HfTa2C3 (P-3m1, No. 164) | MS1 (remark: doubtful) | DOS within ~0.4 eV of EF 0.248 states/eV per atom
Ir2CdAl (Cmmm, No. 65) | DFT (PBEsol) | DOS within ~0.4 eV of EF 0.463 states/eV per atom
Y3Zr3Sb2As4 (P-1, No. 2) | HSE12 | DOS within ~0.4 eV of EF 0.347 states/eV per atom | formation energy referenced to the R-3m phases of YZrSb2 and YZrAs2 25.17 meV/atom
Ti6Fe4ZnIn (I4/mmm, No. 139) | AM05 | DOS within ~0.4 eV of EF 0.740 states/eV per atom
Sc4Ta4Sn3Ge (I4mm, No. 107) | r2SCAN+SOC | DOS within ~0.4 eV of EF 0.707 states/eV per atom
Cu2Ge4Sb5As (Cm, No. 8) | r2SCAN meta-GGA | DOS within ~0.4 eV of EF 0.138 states/eV per atom | max. Γ phonon freq. (computed cell) 248.2 1/cm | formation energy referenced to the Imm2 phases of CuGe2As3 and CuGe2Sb3 0.535 meV/atom
Ag2CuAuSb2 (P-4m2, No. 115) | vdW-DF-cx | DOS within ~0.4 eV of EF 0.301 states/eV per atom | max. Γ phonon freq. (computed cell) 177.1 1/cm
FrPtF6 (R-3m, No. 166) | DFT (PBEsol) | DOS within ~0.4 eV of EF 0.984 states/eV per atom
Zr4Ti4SiGe3 (I4mm, No. 107) | r2SCAN+D3(BJ) | DOS within ~0.4 eV of EF 0.762 states/eV per atom | formation energy referenced to the P4/nmm phases of ZrTiSi and ZrTiGe -0.093 meV/atom
Ta2CoRu5 (I4/mmm, No. 139) | r2SCAN meta-GGA | DOS within ~0.4 eV of EF 1.059 states/eV per atom | max. Γ phonon freq. (computed cell) 251.3 1/cm | formation energy referenced to the Pm-3m phases of TaCo3 and TaRu3 20.77 meV/atom
Nb2Au3 (Fmmm, No. 69) | r2SCAN meta-GGA | DOS within ~0.4 eV of EF 0.687 states/eV per atom
Ti2W2Co2CuPt (Fmmm, No. 69) | DFT-LDA | DOS within ~0.4 eV of EF 0.897 states/eV per atom | formation energy referenced to the Pmmm phases of TiWCoPt and TiWCoCu 14.35 meV/atom
Ge13C (I-4m2, No. 119), +2% biaxial strain in the (001) plane | AM05 | DOS within ~0.4 eV of EF 0.097 states/eV per atom
Lu3Ni2O6 (I4/mmm, No. 139), on the lattice of La3Ni2O6 | vdW-DF-cx | DOS within ~0.4 eV of EF 0.345 states/eV per atom
HfTaSi2O7 (C2) | rSCAN | DOS within ~0.4 eV of EF 0.251 states/eV per atom
YMn2Si2 (Fmmm, No. 69) | r2SCAN meta-GGA | DOS within ~0.4 eV of EF 0.538 states/eV per atom | spin polarization around the Fermi energy -25.49 % | largest on-site spin moment 2.452 μB; vs experimental value: YMn2Si2 (phase not stated): ordered moment = 1.8 μB (for Mn, 80 K, approximate, common to the compound series, neutron diffraction)
HfGeSe4 (I41/a, No. 88) | r2SCAN meta-GGA | DOS within ~0.4 eV of EF 0.230 states/eV per atom
Sc4Zr2In2ON (I4/mmm, No. 139) | vdW-DF2 | DOS within ~0.4 eV of EF 0.786 states/eV per atom
Zr8Fe3Ge (P422, No. 89) | r2SCAN meta-GGA | DOS within ~0.4 eV of EF 1.111 states/eV per atom | spin polarization around the Fermi energy -9.72 % | largest on-site spin moment 2.330 μB
CoPtSi4 (P4/mmm, No. 123) | HSEsol (remark: doubtful) | DOS within ~0.4 eV of EF 0.215 states/eV per atom
Ag3AsO4 (P-43n), +2% biaxial strain in the (001) plane | DFT (PBEsol) | DOS within ~0.4 eV of EF 0.297 states/eV per atom | strain energy 2.476 meV/atom | average in-plane stress (tensile positive) 1.306 GPa
YSi (yttrium monosilicide) (P21/m, No. 11) | BEEF-vdW | DOS within ~0.4 eV of EF 0.548 states/eV per atom
TaNb2N3 (P31m, No. 157) | vdW-DF2 | DOS within ~0.4 eV of EF 0.378 states/eV per atom
MnCoNi4 (Pmmm) | MS-PBEl | DOS within ~0.4 eV of EF 0.823 states/eV per atom | spin polarization around the Fermi energy -45.66 % | largest on-site spin moment 3.529 μB
Mn2ReFeB4 (Pm, No. 6) | HSE06 hybrid DFT | DOS within ~0.4 eV of EF 0.183 states/eV per atom | spin polarization around the Fermi energy -26.17 % | largest on-site spin moment 3.376 μB | formation energy referenced to the Pm phases of Mn3FeB4 and Re3FeB4 -80.73 meV/atom
Pt8NiAu (P4/m) | r2SCAN meta-GGA | DOS within ~0.4 eV of EF 1.073 states/eV per atom | spin polarization around the Fermi energy -13.18 % | max. Γ phonon freq. (computed cell) 189.4 1/cm | largest on-site spin moment 1.121 μB | formation energy referenced to the I4/m phases of Pt4Au and Pt4Ni -5.978 meV/atom
Nb3IrNi2 (P4/mmm, No. 123) | HSE06 hybrid DFT | DOS within ~0.4 eV of EF 0.673 states/eV per atom
LuBiO2 (R-3m, No. 166) | WC | DOS within ~0.4 eV of EF 0.173 states/eV per atom
Sc6LiCd2Ga3 (Immm, No. 71) | HSE06 hybrid DFT | DOS within ~0.4 eV of EF 0.512 states/eV per atom | formation energy referenced to the Fm-3m phases of Sc2CdGa and Sc2LiGa -10.89 meV/atom
WCuIrRh (F222) | MS2 | DOS within ~0.4 eV of EF 0.457 states/eV per atom
TiIn (Pmma, No. 51) | HSE06 hybrid DFT | DOS within ~0.4 eV of EF 0.669 states/eV per atom
ReO3 (P4/mmm) | HSE06 hybrid DFT | DOS within ~0.4 eV of EF 0.184 states/eV per atom | energy relative to the Pm-3m phase -4.09 meV/atom